Calculated properties

compound  symmetry  functional  ρ(300 K) for 8 nm × 8 nm wire from r2SCAN [μΩ·cm]
NaCa3N  P63/mmc  DFT (r2SCAN)  21.2
LiIr  P63/mmc  DFT (r2SCAN)  10.5